DFT results

Task: estimate the r2SCAN result for N solute at the Σ13 (431)/[-111] symmetrical tilt grain boundary of fcc Cu (most stable interstitial site, one solute atom per 0.98 nm²) (remark: this method missed its lab check).
Answer: E_seg vs. interstitial solute in bulk Cu (E_seg < 0: segregation favored) -0.76 eV